Calculated properties

crystal	symmetry	system	theory	remark	result
tetragonal ScHf4Fe5	P4/mmm, #123	-	MACE-MPA-0 (machine-learned potential)	-	elastic constant C44 71.78 GPa; Poisson's ratio (Hill average) 0.261; longitudinal speed of sound in a polycrystal 4.779 km/s; transverse speed of sound in a polycrystal 2.718 km/s; elastic Debye temperature 361.4 K
hexagonal CrCo7	P-6m2, #187	-	PBEsol	doubtful	elastic constant C44 121.4 GPa; Poisson's ratio (Hill average) 0.261; longitudinal speed of sound in a polycrystal 6.669 km/s; transverse speed of sound in a polycrystal 3.793 km/s; elastic Debye temperature 576.6 K
rhombohedral Sc4RhPd2Ga	R-3m, #166	-	MACE-MPA-0 (machine-learned potential)	-	elastic constant C44 35.05 GPa; Poisson's ratio (Hill average) 0.322; longitudinal speed of sound in a polycrystal 4.771 km/s; transverse speed of sound in a polycrystal 2.446 km/s; elastic Debye temperature 310.9 K
tetragonal Rb2CaBr2I2	I4/mmm, #139	constrained to the Rb2CaCl2I2 lattice	PET-MAD-S 1.6 (machine-learned potential)	-	elastic constant C44 1.63 GPa; Poisson's ratio (Hill average) 0.356
Na2MgSiS4	I-42m	on the lattice of Na2MgGeS4	PET-MAD-S 1.6+D3(BJ) (machine-learned potential)	-	elastic constant C44 10.65 GPa; Poisson's ratio (Hill average) 0.296; longitudinal speed of sound in a polycrystal 4.871 km/s; transverse speed of sound in a polycrystal 2.621 km/s; elastic Debye temperature 321.3 K
Ti4FeZn	P4/mmm	-	MACE-MPA-0 (machine-learned potential)	-	elastic constant C44 92.66 GPa; Poisson's ratio (Hill average) 0.303; longitudinal speed of sound in a polycrystal 6.231 km/s; transverse speed of sound in a polycrystal 3.312 km/s; elastic Debye temperature 442.4 K
tetragonal Ta8Co	I4/mmm, #139	-	EAM (force field)	-	elastic constant C44 85.66 GPa; Poisson's ratio (Hill average) 0.353; longitudinal speed of sound in a polycrystal 3.950 km/s; transverse speed of sound in a polycrystal 1.881 km/s; elastic Debye temperature 243.6 K
tetragonal NbAlN	P4/nmm, #129	-	r2SCAN	doubtful: the cell is unstable against strain in DFT	elastic constant C44 134.1 GPa; Poisson's ratio (Hill average) 0.265; longitudinal speed of sound in a polycrystal 7.423 km/s; transverse speed of sound in a polycrystal 4.199 km/s; elastic Debye temperature 603.5 K
rhombohedral CoIn2SiO6	R3, #146	-	CHGNet 0.3.0 (machine-learned potential)	-	elastic constant C44 32.67 GPa; Poisson's ratio (Hill average) 0.330; longitudinal speed of sound in a polycrystal 5.048 km/s; transverse speed of sound in a polycrystal 2.545 km/s; elastic Debye temperature 382.2 K
rhombohedral GeSnO3	R3m, #160	-	MACE-MPA-0 (machine-learned potential)	-	elastic constant C44 28.86 GPa; Poisson's ratio (Hill average) 0.309; longitudinal speed of sound in a polycrystal 5.072 km/s; transverse speed of sound in a polycrystal 2.664 km/s; elastic Debye temperature 364.7 K
tetragonal V5Ru2Fe	I4/mmm, #139	-	MACE-MPA-0 (machine-learned potential)	-	elastic constant C44 94.40 GPa; Poisson's ratio (Hill average) 0.328; longitudinal speed of sound in a polycrystal 6.816 km/s; transverse speed of sound in a polycrystal 3.446 km/s; elastic Debye temperature 487.7 K
rhombohedral Zn3Al2O6	R3m, #160	-	MACE-MPA-0 (machine-learned potential)	-	elastic constant C44 54.87 GPa; Poisson's ratio (Hill average) 0.349; longitudinal speed of sound in a polycrystal 7.060 km/s; transverse speed of sound in a polycrystal 3.401 km/s; elastic Debye temperature 513.4 K